Simulation summary

Within HSE06 hybrid DFT, O-doped wurtzite Al₀.₈₃Sc₀.₁₇N with O on 6.25% of anion sites and charge-compensating vacancies on 2.08% of cation sites (zero pressure, one Al₃₉Sc₈N₄₅O₃ SQS) is found to have a c-axis longitudinal acoustic velocity with piezoelectric stiffening of 9.67 km/s.